PBE0-D3(BJ)//ωB97X-D3(BJ) predicts that gaseous SiFClI2 (name: chlorofluorodiiodosilane) has an ionization energy without geometry relaxation of 9.60 eV and an IE_ad of 9.46 eV.
ωB97M-V//ωB97X-D3(BJ) gives gaseous In(OiPr)2 (name: diisopropoxoindium) (remark: not checked against measurements) an ionization energy without geometry relaxation of 7.82 eV, an electron affinity at the fixed neutral geometry of 1.89 eV, an EA_ad of 2.63 eV and an anion vertical electron detachment energy (VEDE) of 3.09 eV.